First-principles data

When substitutional Pb on the Mo site in MoPt2 [Cmcm] (substitution level 1/12) is calculated with DFT-r2SCAN, the energy of substitution is 2.34 eV.